- Fr2Li3I2Br3 [C2/m]: GGA-PBEsol (remark: doubtful: the cell and its end members may not have kept one structure) excess enthalpy over a mechanical mixture of C2/m Fr2Li3I5 and C2/m Fr2Li3Br5 2.763 meV per atom